* radium strontium magnesium sulfide (RaSrMg2S4) (Cm): r²SCAN+rVV10 modulus of rigidity (G) 22.6 GPa, Young's modulus of elasticity 59.1 GPa
* A-type La2O3: DFT (r2SCAN) modulus of rigidity (G) 43 GPa, Young's modulus of elasticity 115 GPa
* magnesium manganese hafnium nitride (MgMnHf2N4) (I-4m2): DFT (r2SCAN) modulus of rigidity (G) 144 GPa, Young's modulus of elasticity 346 GPa
* Pa5SiSb3 (P63/mcm): r²SCAN+rVV10 modulus of rigidity (G) 69.7 GPa, Young's modulus of elasticity 173 GPa
* TlClO3 (R3m), no spin: r²SCAN+rVV10 modulus of rigidity (G) 13.5 GPa, Young's modulus of elasticity 35.1 GPa
* NeRh4P12 (Im-3): DFT (r2SCAN) modulus of rigidity (G) 113 GPa, Young's modulus of elasticity 275 GPa
* barium lutetium bismuth oxide (Ba2LuBiO6) (Fm-3m): DFT (r2SCAN) modulus of rigidity (G) 82 GPa, Young's modulus of elasticity 205 GPa
* rubidium nickel fluoride (Rb2NiF5) (P4/mmm): r²SCAN+U modulus of rigidity (G) 16 GPa, Young's modulus of elasticity 41 GPa
* spinel CdCo2O4: r²SCAN+U modulus of rigidity (G) 62 GPa, Young's modulus of elasticity 169 GPa
* RbTlTeO3 (P2_1/c): r²SCAN+rVV10 modulus of rigidity (G) 10.4 GPa, Young's modulus of elasticity 27.1 GPa
* thorium cobalt boride (ThCoB4) (Cmmm): DFT (r2SCAN) modulus of rigidity (G) 154.7 GPa, Young's modulus of elasticity 370 GPa
* La-Ni-Ga compound La2NiGa10 (I4/mmm): DFT (r2SCAN) modulus of rigidity (G) 44 GPa, Young's modulus of elasticity 112 GPa
* IrCuSnSb (P3m1): DFT (r2SCAN) modulus of rigidity (G) 40.1 GPa, Young's modulus of elasticity 108 GPa
* Ag7Sb (P-6m2): DFT (r2SCAN) modulus of rigidity (G) 23.5 GPa, Young's modulus of elasticity 65.1 GPa
* barium cerium platinum oxide (Ba2CePtO6) (Fm-3m): DFT (r2SCAN) modulus of rigidity (G) 67 GPa, Young's modulus of elasticity 176 GPa
* IrGa2 (Cmcm): DFT (r2SCAN) modulus of rigidity (G) 83 GPa, Young's modulus of elasticity 215 GPa